First-principles data

Within RPBE//rev-vdW-DF2, dissociation of adsorbed N₂H₄ into 2 adsorbed NH₂ on Ru(101̄5) at an O precoverage of 8.9 nm⁻² (in-plane cell area 1.35 nm²) (remark: not checked against measurements; the layer rearranges into a higher form than its reference, and a lower one may exist; the search may have missed a lower arrangement of the layer) is found to have a ΔE_rxn (species adsorbed separately) of -1.90 eV.